DFT results

With r2SCAN+U and HSE06, we obtain for marokite-type Mn3O4 a static dielectric constant of 20.
With r²SCAN, we obtain for RbCr5Se8 (space group C2/m) (at 600 K) a frequency below which heat is carried in 100 nm grains (50%) of 75 cm-1 and a frequency below which heat is carried in 100 nm grains (90%) of 154 cm-1.
Calculations on electron carriers in alphaII-VO5P with HSE06+SOC (remark: The electrons are so heavy that they may hop rather than move in bands, which the calculation assumes) yield a Seebeck coefficient at 600 K (doping 1e+18 per cm³) of -837 μV/K, a Seebeck coefficient at 600 K (doping 1e+19 per cm³) of -639 μV/K, a Seebeck coefficient at 600 K (doping 1e+20 per cm³) of -440 μV/K and a Seebeck coefficient at 600 K (doping 1e+21 per cm³) of -244 μV/K.
With r2SCAN+U, we obtain for CrTlP2O7 (space group P21/c) a rms displacement at 298 K (Tl, a) of 0.133 Å, a rms displacement at 298 K (Tl, b) of 0.139 Å, a rms displacement at 298 K (Tl, c) of 0.132 Å, a rms displacement at 298 K (Cr, a) of 0.066 Å, a rms displacement at 298 K (Cr, b) of 0.061 Å and a rms displacement at 298 K (Cr, c) of 0.065 Å.
Calculations on Th3P4-type La3Se4 with r²SCAN yield a highest phonon energy of 21 meV.
With r²SCAN, we obtain for ZrVO4F (space group C2/m) (at 300 K) a frequency below which heat is carried (50%) of 82 cm-1 and a frequency below which heat is carried (90%) of 354 cm-1.
Calculations on PdNi3Si4 (space group P21/m) (temp. 300 K) with r²SCAN (remark: metallic, and in good metals electrons carry most of the heat; the lattice part leaves out scattering by electrons, so may be too high) yield an electronic thermal conductivity by Wiedemann Franz at 300 K of 52 W/(m K), a lattice thermal conductivity (a) of 6.7 W/(m K), a lattice thermal conductivity (b) of 5.9 W/(m K) and a lattice thermal conductivity (c) of 5.9 W/(m K).
Calculations on NbOF3 (space group P212121) with HSE yield an electronic permittivity of 2.94, a refractive index of 1.71, a birefringence of 0.156, a reflectance below the gap of 0.069 and an electronic polarisability of 6.23 Å³ per formula unit.
With r2SCAN+rVV10, we obtain for GaSr3Na3P4 (space group P63mc) an energy above hull of 0.0 meV/atom, a cohesive energy of 3.37 eV/atom and a density of 3.14 g/cm³.
Calculations on holes in CsAu(NH3) (space group C2/c) with HSE06+SOC yield a Seebeck coefficient at 300 K (doping 1e+18 per cm³) of 506 μV/K, a Seebeck coefficient at 300 K (doping 1e+19 per cm³) of 308 μV/K, a Seebeck coefficient at 300 K (doping 1e+20 per cm³) of 116 μV/K and a Seebeck coefficient at 300 K (doping 1e+21 per cm³) of 20 μV/K.
Calculations on CuDyGe (space group P63mc) with r²SCAN yield a plasma energy of 2.2 eV, a root mean square Fermi speed of 0.47 ×10⁶ m/s, a coupling weighted logarithmic mean phonon energy of 13 meV, a coupling weighted root mean square phonon energy of 16 meV, a lambda times mean square phonon energy of 34 meV² and a phonon energy below which half of lambda lies of 14 meV.
Experimentally, Ag3SbS3 (R3c) has a formation enthalpy of -141 kJ/mol (298 K, EMF). With r²SCAN, we obtain for pyrargyrite (Ag3SbS3) a formation energy of -0.2 eV/atom.